Calculated properties

Experimentally, SiO2 (quartz, P3121) has a band gap of 9.0 eV (approximate). According to RPBE, silicon dioxide (Fddd) has a calculated largest Eg near the Fermi energy of 5.877 eV and a calculated E_LUMO − E_HOMO of 5.877 eV.
According to r²SCAN, the (001) surface of ZrTiO4 (P2/c) (5.1 Å film) has a surface energy γ of 1.15 J/m^2.
According to GGA-PBE, a Pb atom occupying an In lattice site (Pb_In) (next to 1 P and 3 Sb) in ordered InP0.5Sb0.5 (R3m) (1 out of 14) (remark: doubtful: it includes the strain energy of another functional's geometry) has a substitution energy E_sub of 1.00 eV.
At the GGA-PBEsol level, a (11-20)-oriented In3AsSb2 surface (P-3m1) (4.1 Å thin film) shows a workfunction of 4.25 eV.
At the GGA-PBEsol level, a (001)-oriented strontium disilicide surface (P4_132) (6.5 Å thin film) shows a workfunction of 3.44 eV.
According to GGA-PBEsol, a neutral N vacancy in rock-salt ZrN (Fm-3m) (32-atom cell) has a density of states within about 0.4 eV of the Fermi energy of 0.348 states/eV per atom.
At the GGA-PBE level, an As atom occupying an O lattice site (As_O) in disilicon dinitride oxide (Cmc2_1) (1 out of 6) shows a lattice parameter a of 9.232 Å, a length of lattice vector b of 5.540 Å, a lattice parameter c of 4.888 Å, a mean distance between the dopant and its 2 nearest neighbours of 2.293 Å and an atomic volume change ΔΩ/Ω0 of 2.659 %.
At the rev-vdW-DF2 level, a sheet of Sc2Ge2S5 (P-3m1) (2 layers) shows an EA of 5.20 eV.
At the r²SCAN level, a neutral missing W atom (v_W) in tungsten hemiboride (I4/mcm) (24-atom host supercell) shows an average outward movement of the atoms coordinating the defect site of -0.036 Å and a greatest distance moved by any host atom of 0.109 Å.
In experiments on BP (F-43m), the band gap is 2.0 eV (adamantine, 300 K). According to LDA, zinc-blende BP (F-43m) has a calculated energy band gap of 1.16 eV.
According to r2SCAN+rVV10, a Ru atom occupying a Ti lattice site (Ru_Ti) (site 2 of 2) in BaSr2Ti3O9 (P-3m1) (1 out of 6) (remark: doubtful) has a substitution energy E_sub of 6.90 eV.
According to LDA, a (100)-oriented Al2Cu surface (C2/m) (15.9 Å thin film) has a workfunction of 4.28 eV.
According to LDA, GaNO4 (I-4) (remark: doubtful: it includes the strain energy of another functional's geometry) has a ΔHf of -0.92 eV per atom.
At the GGA-PBEsol level, an O atom occupying a N lattice site (O_N) (next to 3 Al and 1 Sc) in ordered Sc0.5Al0.5N (P3m1) (1 out of 18) (remark: doubtful) shows a total magnetization of the cell of 0.481 Bohr magnetons and a maximum local spin moment of 0.060 Bohr magnetons.
According to r²SCAN, As substituting for Te (next to 4 Hg) in CdHg2Te3 (P3m1) (1 in 12) has a lattice parameter a of 4.602 Å, a lattice parameter c of 11.33 Å, a mean distance between the dopant and its 4 nearest neighbours of 2.580 Å and an atomic volume change ΔΩ/Ω0 of -2.302 %.
At the HSE level, a (110)-oriented NaCl-type sodium bromide surface (4.3 Å thin film) shows an ionization potential (IP) of 7.12 eV.